Zn5MgS2Se4 in Cm, #8, neutral Mg_Zn defect (site 5 of 5), 24-atom supercell, elemental reference states; OFR2 (remark: doubtful: it includes the strain energy of another functional's geometry); ΔE_f -1.1 eV
Al2Ga2In3As7 in P1, #1, neutral V_Ga defect (site 1 of 2), 28-atom supercell, elemental reference states; PBEsol; ΔE_f 3.3 eV
In2Ni6C in Fm-3m, #225, neutral V_In defect, 36-atom supercell, elemental reference states; PET-OMat-S (machine-learned potential); ΔE_f 1.9 eV
Hf8C2N3 in C2/m, #12, neutral V_Hf defect (next to 2 C and 2 N), 26-atom supercell, elemental reference states; SevenNet-l3i5 (machine-learned potential); ΔE_f 3.6 eV
Pb8S4SeTe3 in P-1, #2, neutral Se_Pb defect (site 1 of 4), 32-atom supercell, elemental reference states; r2SCAN; ΔE_f 2.2 eV
InIr2Ti2 in P4/mbm, #127, neutral In_Ti defect, 30-atom supercell, elemental reference states; r2SCAN+SOC (remark: doubtful: it includes the strain energy of another functional's geometry); ΔE_f 1.8 eV
Ti4SiC2As in P-6m2, neutral Si interstitial, 32-atom cell, from the pure elements; PET-OMat-S (machine-learned potential); ΔE_f 0.6 eV
Pb2CaTe3 in P-3m1, #164, neutral He_i defect, 24-atom supercell, elemental reference states; MACE-MPA-0 (machine-learned potential); ΔE_f 0.5 eV
SrPdRhGe2 in I-4m2, neutral Sr vacancy, 25-atom cell, from the pure elements; r2SCAN+rVV10; ΔE_f 3.6 eV
Ba2Ag3In6 in P31m, neutral In vacancy (4-fold site), 33-atom cell, from the pure elements; PET-OMat-S (machine-learned potential); ΔE_f 1.1 eV
Hf3Ir2Au3 in P-62m, neutral Hf-on-Ir antisite, 24-atom cell, from the pure elements; SevenNet-l3i5 (machine-learned potential); ΔE_f 2.3 eV
MnNaO4 in P2_1/c, #14, neutral V_Mn defect, 24-atom supercell, elemental reference states; r2SCAN; ΔE_f 6.6 eV